DFT results

## Li-Pd-Al compound Li2PdAl (space group #216), Zn at the Al position, on 1 of 8 sublattice sites
MACE-MPA-0 (machine-learned potential) results
ΔE_sub: 0.39 eV

## As6B5Ga (space group #8), Ge at the As position (site 5 of 6), on 1 of 18 sublattice sites
DFT-LDA results
remark: doubtful: it includes the strain energy of another functional's geometry
ΔE_sub: 0.50 eV

## SSiTh (space group #139), Cl at the S position, on 1 of 10 sublattice sites
r²SCAN results
ΔE_sub: 0.56 eV

## Si3C2Ge (space group P21), P substituting for Ge, 1 in 4
PET-OMat-S (machine-learned potential) results
ΔE_sub: -0.61 eV

## In2O5P (space group #2), N at the O position (site 3 of 5), on 1 of 20 sublattice sites
SevenNet-l3i5 (machine-learned potential) results
ΔE_sub: 3.54 eV

## CCr3N3Ta (space group #156), B at the C position, on 1 of 4 sublattice sites
GGA-PBEsol results
ΔE_sub: 0.53 eV

## 4H-SiC (space group P63mc), P substituting for Si (site 2 of 2), under +1.2% of biaxial strain in the (0001) plane, 1 in 16
MACE-MPA-0 (machine-learned potential) results
ΔE_sub: 1.29 eV

## CTe2Ti2 (space group #139), P at the Te position, on 1 of 10 sublattice sites
rVV10 results
ΔE_sub: 0.24 eV

## fcc strontium, Ba substitutional, on 1 of 27 sublattice sites
r2SCAN+rVV10 results
remark: doubtful: it includes the strain energy of another functional's geometry
ΔE_sub: 0.03 eV

## LiNbO2 (space group P63/mmc), N substituting for O, 1 in 16
GGA-PBEsol results
ΔE_sub: 2.96 eV

## hafnium zirconium titanium nitride (HfZrTiN3) (space group #5), C at the N position (site 3 of 3), on 1 of 15 sublattice sites
SevenNet-0 (machine-learned potential) results
ΔE_sub: 1.41 eV

## Ti2Si3C5 (space group P3m1), Sc substituting for Ti (site 1 of 2), 1 in 6
MS2 results
remark: doubtful: it includes the strain energy of another functional's geometry
ΔE_sub: 1.45 eV

## SrIr2 (space group Fd-3m), Ag substituting for Ir, 1 in 16
PET-OMat-S (machine-learned potential) results
ΔE_sub: -0.02 eV

## Pb6S3SeTe2 (space group #10), Sb at the Pb position (next to 4 S and 2 Te), on 1 of 12 sublattice sites
MACE-MPA-0 (machine-learned potential) results
ΔE_sub: 0.95 eV

## titanium tantalum aluminum carbide (Ti3Ta3Al2C4) (space group #164), Nb at the Ta position (6-fold site), on 1 of 12 sublattice sites
r²SCAN results
ΔE_sub: 0.15 eV

## CNZr2 (space group #123), B at the N position, on 1 of 8 sublattice sites
GGA-PBE results
ΔE_sub: 2.60 eV